A C atom (in a molecule with no bond to the surface; bonded to H, C and N; 0.6 Å below the adsorbate-free surface's top heavy atom) of intact adsorbed imidazole on a-SiO2 (4.1 Si-CH3/nm²) (at a coverage of 0.69/nm²) was studied in HSE06 ΔSCF on r2SCAN+rVV10 geometries (remark: its lab check passed, but had no case like this; one small patch, and a learned potential made the glass), where its EB(C 1s) (adsorbate-free surface E_vac = 0, calibrated to one experimental line) equals 289.58 eV.